Computed values

| Crystal | Symmetry | Case | Theory | Remark | Result |
|---|---|---|---|---|---|
| rhombohedral LaAlO₃ | R3̄c | La monovacancy, μ_tot(q = -2) = 1 μB, μ_tot(q = -3) = 0 μB | DD-r²SCAN | from an extrapolated curve; such barriers missed their lab check, and real ones can be far lower | classical thermal barrier for hole capture from the 1D configuration-coordinate model, starting charge state -3 0.01 eV; nonradiative hole capture barrier in the Marcus approximation, charge state -3 before capture 0.00 eV |
| corundum (Al₂O₃) | - | Te dopant on an O site, N↑ − N↓ equivalent to 1 μB at q = +5 and 0 μB at q = +4, higher-lying local minimum at q = +4 | HISS | it has rearranged away from the named sites; an unsure charge correction; such barriers missed their lab check, and real ones can be far lower | classical thermal barrier for hole capture from the 1D configuration-coordinate model, starting charge state +4 0.23 eV; nonradiative hole capture barrier in the Marcus approximation, charge state +4 before capture 0.21 eV |
| cubic Y₂O₃ | - | Sn dopant on an Y site, Y site, CN = 6 (O), d_avg = 2.28 Å, M = 0 μB (q = +1), 1 μB (q = 0) | HSE06 | one charge is never the lowest (negative U); the host also self-traps holes; such barriers missed their lab check, and real ones can be far lower | classical thermal barrier for hole capture from the 1D configuration-coordinate model, starting charge state 0 1.44 eV |
| 4H-SiC | - | Si–Al complex (Si_C–Al_Si), on the quasi-cubic site of C and the quasi-cubic site of Si, net spin 1 μB at charge 0 and 0 μB at charge -1 | r2SCAN | the pair isn't bound at some charges; from an extrapolated curve; such barriers missed their lab check, and real ones can be far lower | classical thermal barrier for hole capture from the 1D configuration-coordinate model, starting charge state -1 0.47 eV |
| rutile SnO₂ | P4₂/mnm | O self-interstitial, μ_tot(q = +1) = 1 μB, μ_tot(q = 0) = 0 μB | HISS | such barriers missed their lab check, and real ones can be far lower | classical activation energy for electron capture at charge +1, from the CC diagram 0.07 eV; Marcus barrier height for electron trapping at the defect with charge +1 0.08 eV; classical thermal barrier for hole capture from the 1D configuration-coordinate model, starting charge state 0 0.00 eV; nonradiative hole capture barrier in the Marcus approximation, charge state 0 before capture 0.01 eV |
| InGaZnO₄ (indium gallium zinc oxide) | P2/m | vacancy–Al complex (V_In–Al_Zn), cation-ordered structure, In site coordinated by 6 O, average distance 2.19 Å, total magnetic moment 1 μB for q = +1 and 2 μB for q = 0, metastable configuration for q = +1 | DD-r²SCAN | the same atoms are lower as another defect; may be a broken-symmetry spin state; one charge is never the lowest (negative U); the spin is unsure; such barriers missed their lab check, and real ones can be far lower | classical thermal barrier for hole capture from the 1D configuration-coordinate model, starting charge state 0 0.00 eV; nonradiative hole capture barrier in the Marcus approximation, charge state 0 before capture 0.01 eV |
| beta-Ga2O3 | C2/m | As on Ga's site, on the Ga site with 6 O neighbours at a mean 2.00 Å, net spin 1 μB at charge +1 and 0 μB at charge 0, in a metastable form at charge +1 | HISS | one charge is never the lowest (negative U); the host also self-traps holes; such barriers missed their lab check, and real ones can be far lower | classical thermal barrier for hole capture from the 1D configuration-coordinate model, starting charge state 0 0.77 eV; nonradiative hole capture barrier in the Marcus approximation, charge state 0 before capture 0.48 eV |
| ZrSiO4 | I41/amd | vacancy of O, net spin 1 μB at charge +1 and 0 μB at charge 0 | DD-r²SCAN | one charge is never the lowest (negative U); such barriers missed their lab check, and real ones can be far lower | classical activation energy for electron capture at charge +1, from the CC diagram 1.33 eV; Marcus barrier height for electron trapping at the defect with charge +1 1.02 eV; classical thermal barrier for hole capture from the 1D configuration-coordinate model, starting charge state 0 1.11 eV; nonradiative hole capture barrier in the Marcus approximation, charge state 0 before capture 1.02 eV |
| zinc-blende GaAs | F-43m | As on Ga's site next to a vacancy of Ga, net spin 1 μB at charge 0 and 0 μB at charge -1 | DD-r²SCAN | from an extrapolated curve; such barriers missed their lab check, and real ones can be far lower | classical activation energy for electron capture at charge 0, from the CC diagram 0.44 eV; Marcus barrier height for electron trapping at the defect with charge 0 1.04 eV; classical thermal barrier for hole capture from the 1D configuration-coordinate model, starting charge state -1 0.15 eV; nonradiative hole capture barrier in the Marcus approximation, charge state -1 before capture 0.05 eV |
| ordered Hf₀.₅Zr₀.₅O₂ | Pc | vacancy–Sc complex (V_O–Sc_Hf), on the O sublattice with 2 Hf and 1 Zr neighbours, average bond length 2.11 Å, total magnetization 1 μB for q = -2 and 0 μB for q = -3, in a metastable structure at q = -2 | HISS | the pair isn't bound at some charges; such barriers missed their lab check, and real ones can be far lower | classical activation energy for electron capture at charge -2, from the CC diagram 0.06 eV; Marcus barrier height for electron trapping at the defect with charge -2 0.03 eV |
| rutile GeO2 | P42/mnm | Mo on Ge's site, net spin 1 μB at charge +1 and 2 μB at charge 0 | r2SCAN | such barriers missed their lab check, and real ones can be far lower | classical activation energy for electron capture at charge +1, from the CC diagram 0.00 eV; Marcus barrier height for electron trapping at the defect with charge +1 0.00 eV; classical thermal barrier for hole capture from the 1D configuration-coordinate model, starting charge state 0 0.35 eV; nonradiative hole capture barrier in the Marcus approximation, charge state 0 before capture 0.33 eV |
| wurtzite GaN | P6₃mc | Ge–F complex (Ge_Ga–F_N), μ_tot(q = +3) = 0 μB, μ_tot(q = +2) = 1 μB | HISS | one charge is never the lowest (negative U); the pair isn't bound at some charges; one vibration describes it poorly; the carrier changes its orbital on the way; such barriers missed their lab check, and real ones can be far lower | classical thermal barrier for hole capture from the 1D configuration-coordinate model, starting charge state +2 0.04 eV |
| wurtzite AlN | - | Sb dopant on a N site, μ_tot(q = +1) = 1 μB, μ_tot(q = 0) = 0 μB | HSE06 | the carrier changes its orbital on the way; from an extrapolated curve; such barriers missed their lab check, and real ones can be far lower | classical thermal barrier for hole capture from the 1D configuration-coordinate model, starting charge state 0 0.57 eV |
| monoclinic HfO2 | P21/c | vacancy of Hf next to a vacancy of O, on the O site with 3 Hf neighbours at a mean 2.08 Å, net spin 0 μB at charge -2 and 1 μB at charge -3, in a metastable form at charge -2 | r2SCAN | such barriers missed their lab check, and real ones can be far lower | classical activation energy for electron capture at charge -2, from the CC diagram 0.09 eV; Marcus barrier height for electron trapping at the defect with charge -2 0.10 eV |
| MgO | Fm-3m | Pt on Mg's site, net spin 1 μB at charge -1 and 0 μB at charge -2 | HISS | the carrier changes its orbital on the way; one vibration describes it poorly; such barriers missed their lab check, and real ones can be far lower | classical activation energy for electron capture at charge -1, from the CC diagram 0.21 eV; Marcus barrier height for electron trapping at the defect with charge -1 0.08 eV; nonradiative hole capture barrier in the Marcus approximation, charge state -2 before capture 1.67 eV |
| beta-Si₃N₄ | P6₃/m | H–Si complex (Hᵢ–Si_N), N site, CN = 3 (Si), d_avg = 1.74 Å, M = 0 μB (q = 0), 1 μB (q = -1) | r2SCAN | one charge is never the lowest (negative U); one vibration describes it poorly; such barriers missed their lab check, and real ones can be far lower | classical activation energy for electron capture at charge 0, from the CC diagram 0.12 eV |
| ceria (CeO₂) | Fm3̄m | Sc dopant on a Ce site, μ_tot(q = +2) = 3 μB, μ_tot(q = +1) = 2 μB | HISS | the same atoms are lower as another defect; the carrier changes its orbital on the way; a real capture probably passes through an excited state; from an extrapolated curve; such barriers missed their lab check, and real ones can be far lower | classical activation energy for electron capture at charge +2, from the CC diagram 0.71 eV |
| HfSiO₄ | I4₁/amd | N dopant on an O site, N↑ − N↓ equivalent to 2 μB at q = +3 and 1 μB at q = +2, higher-lying local minimum at q = +2 | r2SCAN | one charge is never the lowest (negative U); the same atoms are lower as another defect; the spin is unsure; such barriers missed their lab check, and real ones can be far lower | classical thermal barrier for hole capture from the 1D configuration-coordinate model, starting charge state +2 0.10 eV |
| bixbyite In2O3 | Ia-3 | Sn on In's site next to a vacancy of O, on the In site with 6 O neighbours at a mean 2.19 Å, net spin 1 μB at charge +2 and 0 μB at charge +1 | r2SCAN | one charge is never the lowest (negative U); the pair isn't bound at some charges; from an extrapolated curve; such barriers missed their lab check, and real ones can be far lower | classical activation energy for electron capture at charge +2, from the CC diagram 0.01 eV; Marcus barrier height for electron trapping at the defect with charge +2 0.02 eV |
| zinc-blende ZnSe | F-43m | vacancy of Se, net spin 1 μB at charge +1 and 0 μB at charge 0 | HSE06 | one charge is never the lowest (negative U); one vibration describes it poorly; such barriers missed their lab check, and real ones can be far lower | classical activation energy for electron capture at charge +1, from the CC diagram 0.02 eV |
| C | Fd-3m | N on C's site next to a vacancy of C, net spin 0 μB at charge +1 and 1 μB at charge 0 | r2SCAN | may be a broken-symmetry spin state; such barriers missed their lab check, and real ones can be far lower | classical thermal barrier for hole capture from the 1D configuration-coordinate model, starting charge state 0 0.29 eV; nonradiative hole capture barrier in the Marcus approximation, charge state 0 before capture 0.26 eV |
| monoclinic ZrO2 | P21/c | N on O's site, on the O site with 3 Zr neighbours at a mean 2.09 Å, net spin 1 μB at charge +4 and 0 μB at charge +3, in a metastable form at charge +3 | DD-r²SCAN | it has rearranged away from the named sites; one charge is never the lowest (negative U); the host also self-traps holes; such barriers missed their lab check, and real ones can be far lower | classical thermal barrier for hole capture from the 1D configuration-coordinate model, starting charge state +3 0.03 eV; nonradiative hole capture barrier in the Marcus approximation, charge state +3 before capture 0.02 eV |
| α-quartz SiO₂ | - | Li–S complex (Liᵢ–S_O), μ_tot(q = +1) = 0 μB, μ_tot(q = 0) = 1 μB | r2SCAN | a lower electronic state was found; one charge is never the lowest (negative U); the pair isn't bound at some charges; one vibration describes it poorly; from an extrapolated curve; such barriers missed their lab check, and real ones can be far lower | classical activation energy for electron capture at charge +1, from the CC diagram 1.05 eV; Marcus barrier height for electron trapping at the defect with charge +1 0.65 eV; nonradiative hole capture barrier in the Marcus approximation, charge state 0 before capture 0.25 eV |
| wurtzite ZnO | - | Ru dopant on a Zn site, μ_tot(q = +3) = 1 μB, μ_tot(q = +2) = 0 μB | r2SCAN | one charge would lose its carrier to a band; from an extrapolated curve; such barriers missed their lab check, and real ones can be far lower | classical activation energy for electron capture at charge +3, from the CC diagram 0.28 eV; Marcus barrier height for electron trapping at the defect with charge +3 0.36 eV; nonradiative hole capture barrier in the Marcus approximation, charge state +2 before capture 0.35 eV |